a single Cu adatom on one layer of pseudomorphic Ag on W(110) was studied in r²SCAN+rVV10 (remark: not checked against measurements; the clean slab's structure differs between functionals; the added element's arrangement is assumed), where its hopping diffusion barrier in the easiest direction equals 0.299 eV and its barrier for exchange with a surface atom equals 0.829 eV.

Within r²SCAN+rVV10, a single Nb adatom on bare TiN(100) (remark: this method missed its lab check on barriers; the program warned about an electronic state) is found to have a hopping diffusion barrier in the easiest direction of 0.408 eV.

Within GGA-PBEsol, one W adatom on surface-alloyed Mo(110) (top-layer atomic ratio W:Mo = 1:3) (remark: not checked against measurements; the added element's arrangement is assumed) is found to have a hopping diffusion barrier in the easiest direction of 0.794 eV.

a lone Ir adatom on 3% biaxially compressed Ru(0001) was studied in RPBE (remark: not checked against measurements), where its hopping diffusion barrier in the easiest direction equals 0.370 eV.

Within GGA-PBEsol, a single Cu adatom on F-terminated Si(111) (one F per surface Si atom) (remark: the same calculation in r2SCAN+rVV10 missed its lab check on barriers; the adatom is metastable, as it's lower once it enters or rearranges the surface; an idealized termination) is found to have a hopping diffusion barrier in the easiest direction of 0.017 eV.

Within r²SCAN+rVV10, a lone copper atom on iridium (111) carrying 25% of a monolayer of sulfur (remark: not checked against measurements; the added element's arrangement is assumed) is found to have a hopping diffusion barrier in the easiest direction of 0.304 eV.

an individual molybdenum adatom on a two-monolayer pseudomorphic tungsten film on Ta(110) was studied in GGA-PBEsol (remark: not checked against measurements; the added element's arrangement is assumed), where its hopping diffusion barrier in the easiest direction equals 0.850 eV.

Within RPBE, a lone N ad-atom on Al(111) (remark: the same calculation in r2SCAN+rVV10 missed its lab check on barriers) is found to have a hopping diffusion barrier in the easiest direction of 0.790 eV.